DFT results

* GaAs(110), with one OH on each top Ga and one H on each top As, etch step *Ga + *OH + HI(g) → *Ga-I + H2O(g) (HI turning OH into H2O), 1.35 nm² supercell: r²SCAN+rVV10 (remark: not checked against measurements; a higher saddle may lie on the way; the saddle covers only a later part of the step; the saddle covers only part of the step; the surface is metastable, as it has a lower form) reverse activation energy from the adsorbed products 0.56 eV
* the gas-phase dissociative electron attachment e⁻ + MoCp(CO)2(NO) → MoCp(CO)2⁻ + NO: r²SCAN-D4//ωB97X-D3(BJ) (remark: not checked against measurements) thermodynamic threshold (T = 0 K) 2.14 eV
* TiSi2 (Fddd), Li migration by the vacancy mechanism, on Si's site, paired with a vacancy of Si, axes a < b < c: r2SCAN (remark: this method missed its lab check) activation energy of diffusion at a fixed vacancy concentration 0.63 eV
* clean Cu(111), reaction HfCp(NMe2)3 → Hf(C5H5)(NMe2)2* + NMe2* (HfCp(NMe2)3 = (cyclopentadienyl)tris(dimethylamido)hafnium) at a full inhibitor layer of 1-octanethiol (bound by OctSH → C8H17S* + ½ H2; 6.1 per nm²), cell footprint 1.48 nm², gas pressure set to 10 Pa: transition-state theory on optB88-vdW//r²SCAN+rVV10 (remark: not checked against measurements; a surface atom is drawn up, over an unknown barrier; from a constrained structure, not a true saddle; its electronic state is in doubt; with estimated vibrations) activation energy of the reaction from the adsorbed state, from the local Arrhenius slope at 250 °C 4.21 eV, log10 of the forward rate constant from the adsorbed state (s⁻¹) at 250 °C -30.8, log10 of the reaction probability at 250 °C -44.1